Crystal & Symmetry & experimental value & Theory & Result \\
\hline
Cd$_{2}$Sn$_{2}$AsP$_{3}$ & C2, no. 5 & - & r²SCAN+rVV10 & calculated density 5.06 g/cc; E$_{hull}$ (compound itself excluded from the hull) 2 meV per atom; energy of cohesion 3.07 eV atom⁻¹ \\
NbV$_{2}$C (niobium vanadium carbide) & P6$_{3}$/mmc, no. 194 & - & r²SCAN & calculated density 6.72 g/cc; E$_{hull}$ (compound itself excluded from the hull) 142 meV per atom; energy of cohesion 6.15 eV atom⁻¹; DOS(E$_{F}$) 0.91 per eV per atom \\
RhIrIn$_{2}$ intermetallic & Fm$\bar{3}$m, no. 225 & - & r²SCAN & calculated density 13.11 g/cc; energy of cohesion 4.67 eV atom⁻¹; DOS(E$_{F}$) 0.57 per eV per atom \\
NaCu(SO$_{4}$)F & C2/c, no. 15 & - & r²SCAN+U & calculated density 3.61 g/cc; E$_{hull}$ (compound itself excluded from the hull) -10 meV per atom \\
CaCd4Te5 & I-4m2 & - & r²SCAN+rVV10 & calculated density 5.16 g/cc; E$_{hull}$ (compound itself excluded from the hull) 82 meV per atom; energy of cohesion 2.72 eV atom⁻¹ \\
CrNi$_{6}$In intermetallic & P4/mmm, no. 123 & - & r²SCAN & calculated density 9.17 g/cc; E$_{hull}$ (compound itself excluded from the hull) 48 meV per atom; energy of cohesion 4.23 eV atom⁻¹; DOS(E$_{F}$) 0.99 per eV per atom \\
RbCr$_{3}$S$_{5}$ (rubidium chromium sulfide) & C2/m, no. 12 & - & r²SCAN & calculated density 3.78 g/cc; E$_{hull}$ (compound itself excluded from the hull) -14 meV per atom; energy of cohesion 4.07 eV atom⁻¹ \\
NaLiGa$_{2}$Si$_{4}$O$_{12}$ & C2, no. 5 & - & r²SCAN & calculated density 3.81 g/cc; E$_{hull}$ (compound itself excluded from the hull) 10 meV per atom; energy of cohesion 5.75 eV atom⁻¹ \\
Li$_{2}$ZnGeSe$_{4}$ & Pc, no. 7 & density 4.193 g/cm³ (monoclinic, calculated from X-ray cell) & r²SCAN & calculated density 4.14 g/cc; E$_{hull}$ (compound itself excluded from the hull) -19 meV per atom; energy of cohesion 3.24 eV atom⁻¹ \\
Ga4GeBi2Se & I-42m & - & r²SCAN+rVV10 & calculated density 6.42 g/cc; E$_{hull}$ (compound itself excluded from the hull) 53 meV per atom; energy of cohesion 3.10 eV atom⁻¹; DOS(E$_{F}$) 0.01 per eV per atom \\
Hf$_{4}$AlSi (hafnium aluminum silicide) & I422, no. 97 & - & r²SCAN+rVV10 & calculated density 11.09 g/cc; E$_{hull}$ (compound itself excluded from the hull) 12 meV per atom; energy of cohesion 6.45 eV atom⁻¹; DOS(E$_{F}$) 0.62 per eV per atom \\
Fe$_{3}$Ni$_{6}$Zn intermetallic & P2$_{1}$/m, no. 11 & - & r²SCAN & calculated density 8.72 g/cc; E$_{hull}$ (compound itself excluded from the hull) 34 meV per atom; energy of cohesion 4.45 eV atom⁻¹; DOS(E$_{F}$) 0.59 per eV per atom \\
InNb3O9 & Pc & - & r²SCAN+rVV10 & calculated density 5.35 g/cc; E$_{hull}$ (compound itself excluded from the hull) 96 meV per atom; energy of cohesion 6.40 eV atom⁻¹ \\
Fe$_{6}$CoSi (iron cobalt silicide) & P4/mmm, no. 123 & - & r²SCAN & calculated density 7.68 g/cc; E$_{hull}$ (compound itself excluded from the hull) 29 meV per atom; energy of cohesion 4.82 eV atom⁻¹; DOS(E$_{F}$) 0.53 per eV per atom \\
Ca$_{3}$Ag$_{4}$Al$_{7}$ intermetallic & C2/m, no. 12 & - & r²SCAN & calculated density 4.40 g/cc; E$_{hull}$ (compound itself excluded from the hull) 35 meV per atom; energy of cohesion 3.35 eV atom⁻¹; DOS(E$_{F}$) 0.37 per eV per atom \\
CaMgF$_{4}$ (calcium magnesium fluoride) & C2/c, no. 15 & - & r²SCAN & calculated density 3.18 g/cc; E$_{hull}$ (compound itself excluded from the hull) 36 meV per atom; energy of cohesion 5.22 eV atom⁻¹ \\